compound, case, functional, remark, result
XeF2 on hydroxylated anatase TiO2(001) with 4.7 terminal OH per nm², "coverage 0.78 per nm², intact", r2SCAN+rVV10, "the real surface's reconstruction is left out; at best metastable, as a reacted form is lower in r2SCAN+rVV10", "shortest bond from adsorbate F to surface Ti 2.48 Å; shortest hydrogen bond (O-H···F, from the surface's H to the acceptor) 1.86 Å; largest change in Xe-F bond length on adsorption 0.031 Å"
SiMe3F adsorbed on bare TiN(100), "coverage 0.86 per nm², intact", vdW-DF2, -, shortest bond from adsorbate F to surface Ti 2.37 Å